Boltzmann transport with scattering in proportion to the density of states (r2SCAN's bands fitted to HSE06's, with spin-orbit coupling) predicts that Al₂Si₇As₂ (R3m) has a Seebeck coefficient without doping at 300 K, with scattering in proportion to the density of states of -203 μV/K, a Seebeck coefficient with 10²⁰ electrons per cm³ at 300 K, with scattering in proportion to the density of states of -121 μV/K and a Seebeck coefficient with 10²⁰ holes per cm³ at 300 K, with scattering in proportion to the density of states of 101 μV/K.
Boltzmann transport with scattering in proportion to the density of states (r2SCAN's bands fitted to HSE06's, with spin-orbit coupling) gives Ba₃PbO (P6₃/mmc) (temperature: 300, bands: hse06) a Seebeck coefficient without doping at 300 K, with scattering in proportion to the density of states of -52 μV/K.
Boltzmann transport with scattering in proportion to the density of states (r2SCAN's bands fitted to HSE06's, with spin-orbit coupling) gives HfS (I41md) a Seebeck coefficient without doping at 300 K, with scattering in proportion to the density of states of 271 μV/K, a Seebeck coefficient with 10²⁰ electrons per cm³ at 300 K, with scattering in proportion to the density of states of -72 μV/K and a Seebeck coefficient with 10²⁰ holes per cm³ at 300 K, with scattering in proportion to the density of states of -5 μV/K.
Boltzmann transport with scattering in proportion to the density of states (r2SCAN's bands fitted to HSE06's, with spin-orbit coupling) predicts that La₂BiO₂ (Ibam) (temperature: 300, bands: hse06) has a Seebeck coefficient without doping at 300 K, with scattering in proportion to the density of states of -43 μV/K.
Boltzmann transport with scattering in proportion to the density of states (r2SCAN's bands fitted to HSE06's, with spin-orbit coupling) predicts that Li₂LaScCd₂Sb₄ (P3̄m1) (temperature: 300, bands: hse06) has a Seebeck coefficient without doping at 300 K, with scattering in proportion to the density of states of 213 μV/K.
Boltzmann transport with scattering in proportion to the density of states (r2SCAN's bands fitted to HSE06's, with spin-orbit coupling) gives La₂GeS (I4₁/amd) (temperature: 300, bands: hse06) a Seebeck coefficient without doping at 300 K, with scattering in proportion to the density of states of -10 μV/K.
Boltzmann transport with scattering in proportion to the density of states (r2SCAN's bands fitted to HSE06's, with spin-orbit coupling) gives Sc₂SeS (R3m) a Seebeck coefficient without doping at 300 K, with scattering in proportion to the density of states of -7 μV/K, a Seebeck coefficient with 10²⁰ electrons per cm³ at 300 K, with scattering in proportion to the density of states of -4 μV/K and a Seebeck coefficient with 10²⁰ holes per cm³ at 300 K, with scattering in proportion to the density of states of -10 μV/K.
Boltzmann transport with scattering in proportion to the density of states (r2SCAN's bands fitted to HSE06's, with spin-orbit coupling) predicts that Hf₃S₄ (Pnnm) has a Seebeck coefficient without doping at 300 K, with scattering in proportion to the density of states of 4 μV/K, a Seebeck coefficient with 10²⁰ electrons per cm³ at 300 K, with scattering in proportion to the density of states of 6 μV/K and a Seebeck coefficient with 10²⁰ holes per cm³ at 300 K, with scattering in proportion to the density of states of 2 μV/K.